Computed values

Compound	Symmetry	Case	Method	Remark	Result
lanthanum lutetium oxide	Imma	-	DFT-PBEsol	without LO-TO splitting	highest optical phonon frequency at Γ 656 1/cm
PtIr5Al6	Cmmm	-	PET-OMat-S (machine-learned potential)	-	Hill shear modulus 105.1 GPa; VRH-averaged elastic modulus E 271.5 GPa; Poisson's ratio (Voigt–Reuss–Hill average) 0.292; polycrystalline P-wave velocity 5.221 km s⁻¹; polycrystalline transverse sound velocity 2.831 km s⁻¹; θD^el 391.0 K
Zn3MgSeTe3	R3m	-	DFT-PBEsol	-	cell volume per atom 27.6 Å³ per atom
Sc3Sb2Bi	P63/mmc	-	MACE-MPA-0 (machine-learned potential)	-	Hill shear modulus 37.09 GPa; VRH-averaged elastic modulus E 93.21 GPa; elastic stiffness coefficient c11 102.2 GPa; elastic stiffness coefficient c12 37.47 GPa; elastic stiffness coefficient c13 48.96 GPa; elastic stiffness coefficient c33 99.18 GPa
BiIn2YTe4	P2/m	-	DFT-PBEsol	-	Poisson's ratio (Voigt–Reuss–Hill average) 0.259; polycrystalline P-wave velocity 3.039 km s⁻¹; polycrystalline transverse sound velocity 1.733 km s⁻¹; θD^el 180.1 K
Ba3Ge4	Cmmm	-1% biaxial strain in the (001) plane	DFT-PBEsol	-	E(ε) − E(0) 1.124 meV atom⁻¹; average in-plane stress (tensile positive) -0.651 GPa
RhIrTa6	Pm-3	-	MACE-MPA-0 (machine-learned potential)	-	enthalpy of formation -0.38 eV per atom
lithium zinc arsenide	P63mc	-	M11-L	-	hole effective mass mh* harmonically averaged over directions 0.240 m_0
Ag3Pd3CaSr2Ba3	C2	+1% biaxial strain in the (100) plane	rev-vdW-DF2	-	computed Eg 0.00 eV
C6H10ClNO2	P-1	-	HSE06+D3	-	cell volume per atom 9.3 Å³ per atom
W3MoS7Te	P3m1	-	PET-OMat-S (machine-learned potential)	doubtful: it includes the strain energy of another functional's geometry	enthalpy of formation -0.70 eV per atom
NiPt5	P4/mmm	-	MACE-MPA-0 (machine-learned potential)	-	enthalpy of formation -0.04 eV per atom
Ba2Ca2Hg2AsPBi2	Cm	-	MACE-MPA-0+D3(BJ) (machine-learned potential)	-	cell volume per atom 30.2 Å³ per atom
GaScO3	R-3	-	DFT-PBEsol	-	cell volume per atom 10.8 Å³ per atom
Sb2S2Se	R3m	-	vdW-DF	-	CBM effective mass 0.21 m_0
Mn4WV	P-3m1	-	DFT-HSE06	-	cell volume per atom 11.6 Å³ per atom